{"formula": "KAg3Se2", "sg": "C2/m, No. 12", "case": "neutral Ag vacancy defect (next to 6 Ag and 3 Se), 36 atoms/cell", "xc": "DFT (PBE)", "mean outward shift of the defect site's first shell of neighbours [Å]": -0.076, "largest shift of a host atom [Å]": 0.411}